Simulation summary

Mg/Hf co-substituted wurtzite Al₀.₆₇Sc₀.₃₃N with cation-site fractions of 4.17% Mg and 4.17% Hf (stress-free, one quasi-random Al28Sc16Hf2Mg2N48 cell) was studied in PBEsol, where its stiffened longitudinal acoustic velocity along c equals 7.76 km s⁻¹.